Simulation summary

Compound, Symmetry, Theory, Remark, Result
Rb2Dy4Cu4S9, C2/m, r²SCAN, -, "m*h,b 0.69 m_e; hole mass along an axis tilted 18° from [10−1] 2.0 m_e; hole mass along an axis tilted 9° from [101] 2.6 m_e"
orthorhombic K3LuSi3O9, #31, r²SCAN + spin-orbit coupling, -, valence-band spin splitting Δv 12 meV; linear spin-splitting coefficient for holes 0.09 eV Å; conduction-band spin splitting Δc 0.00 meV
orthorhombic SrLaAgS3, #62, r²SCAN+rVV10, -, "m*h,b 0.50 m_e; a-axis hole effective mass 6.4 m_e; hole effective mass along the c axis 7.0 m_e"
orthorhombic CrO(PO4), #62, r²SCAN+U, -, compression modulus 40 GPa
PtSi4P4, P1, r²SCAN, -, bulk modulus under hydrostatic loading 106 GPa
tetragonal BaPt4B4, #87, r²SCAN, -, mean atoms-in-molecules (AIM) charge on Ba 1.33 e; mean atoms-in-molecules (AIM) charge on Pt -0.75 e; mean atoms-in-molecules (AIM) charge on B 0.42 e
tetragonal La2AgSb, #123, r²SCAN+rVV10, -, colour parameter L* 71; a* 1; b* coordinate in CIELAB colour space 1; chroma in the CIE L*a*b* colour space 1
orthorhombic Sr3CaO4, #65, r²SCAN shifted to the HSE06 gap, -, long-wavelength refractive index 1.83; ε∞ 3.33; refractive index at a wavelength of 589 nm 1.86; birefringence in the long-wavelength limit 0.000; Δn at 589 nm 0.000; reciprocal dispersive power 38
orthorhombic Pt2Cu5B, #55, r²SCAN, -, intensity reflection coefficient at 450 nm 55 %; intensity reflection coefficient at 550 nm 61 %; intensity reflection coefficient at 633 nm 63 %; intensity reflection coefficient at 650 nm 63 %
tetragonal Fe2Rh3Cu, #123, r²SCAN, -, net spin moment 1.6 μB/atom
orthorhombic Cs5NiAs2, #63, r²SCAN+rVV10, -, net spin moment 0.0 μB/atom
cubic WCr22C6, #225, r²SCAN, -, largest on-site spin moment (sphere-integrated) 2.30 Bohr magnetons
Ba8IrPt2, C2/m, r²SCAN, "metallic, and in good metals electrons carry most of the heat", ratio of bulk modulus to shear modulus 1.94; longitudinal sound velocity 2.33 km/s; vt 1.29 km/s; mean sound velocity vm 1.44 km/s; T_Debye 118 K; amorphous limit of the lattice thermal conductivity 0.21 W/(m·K)
Pd4Ag3Sn, I4/mmm, r²SCAN, elastically unstable, elastic tensor component C11 233 GPa; elastic tensor component C12 62.0 GPa; elastic tensor component C13 124 GPa; elastic tensor component C33 172 GPa; elastic tensor component C44 67.5 GPa; elastic tensor component C66 -5.9 GPa
hexagonal TiMnGe, #189, r²SCAN, -, ΔEf -0.6 eV per atom
rhombohedral AgAuBi6, #148, r²SCAN+rVV10, -, occupation n_4d per Ag atom 9.8; normalized first moment of the occupied Ag 4d projected density of states about EF -5.32 eV; occupation n_5d per Au atom 9.6; normalized first moment of the occupied Au 5d projected density of states about EF -5.05 eV; occupation n_6s per Bi atom 1.9; normalized first moment of the occupied Bi 6s projected density of states about EF -10.98 eV
rhombohedral Li2HfI6, #148, r²SCAN+rVV10 shifted to the HSE06 gap, -, index of refraction at 589 nm for light polarized perpendicular to the c-axis 2.35; refractive index for 589 nm light polarised parallel to the c-axis 2.34
tetragonal Ca2Au3InGe4, #115, r²SCAN, -, ΔEf -0.4 eV per atom
Ca2CuSi2, C2/m, r²SCAN, -, ε1 at 633 nm 9.7; imaginary permittivity ε″ at 633 nm 13
orthorhombic Li2Pr2Ge3, #63, r²SCAN, -, colour parameter L* 75; a* -1; b* coordinate in CIELAB colour space 3; chroma in the CIE L*a*b* colour space 3
rhombohedral BiMg2ZrO6, #146, r²SCAN shifted to the HSE06 gap, -, long-wavelength refractive index 2.22; ε∞ 4.93; refractive index at a wavelength of 589 nm 2.42; birefringence in the long-wavelength limit 0.115; Δn at 589 nm 0.159; photon energy at which the direct absorption coefficient reaches 1 μm⁻¹ 2.56 eV
monoclinic K3La2NdO6, #12, r²SCAN, -, ΔEf -2.9 eV per atom
rhombohedral Sc4Rh2Pd, #166, r²SCAN, -, average interband dielectric loss factor ε″ over the 800–2500 nm band 30
monoclinic Tl2RuBr2Cl4, #12, r²SCAN+rVV10 shifted to the HSE06 gap, -, long-wavelength refractive index 2.34; ε∞ 5.48; refractive index at a wavelength of 589 nm 2.65; birefringence in the long-wavelength limit 0.060; Δn at 589 nm 0.535; photon energy at which the direct absorption coefficient reaches 1 μm⁻¹ 1.54 eV
orthorhombic HfTi6In5, #71, r²SCAN, -, Hf 5d partial density of states at the Fermi level per eV per Hf atom 0.97; Ti 3d partial density of states at the Fermi level per eV per Ti atom 0.93; In 5s partial density of states at the Fermi level per eV per In atom 0.013; In 5p partial density of states at the Fermi level per eV per In atom 0.18
tetragonal Ca4BiSbO, #107, HSE06, -, theoretical VBM–CBM gap 1.5 eV
monoclinic LaSnF7, #14, r²SCAN, -, compression modulus 39 GPa
monoclinic Zn7Al3, #12, r²SCAN, -, ε2^inter(3 eV) 11; ε2^inter(5 eV) 1.4
orthorhombic Fe5Pd, #65, r²SCAN, -, atomic volume 13 Å3/atom
KRaPS4, Pnma, r²SCAN+rVV10, -, atomic volume 29 Å3/atom
cubic CaYPdAg, #216, r²SCAN, -, occupation n_4d per Y atom 2.2; normalized first moment of the occupied Y 4d projected density of states about EF -1.90 eV; occupation n_4d per Pd atom 9.5; normalized first moment of the occupied Pd 4d projected density of states about EF -3.02 eV; occupation n_4d per Ag atom 9.8; normalized first moment of the occupied Ag 4d projected density of states about EF -5.35 eV
Sc4GeN3, P63/mmc, r²SCAN, -, ΔEf -1.8 eV per atom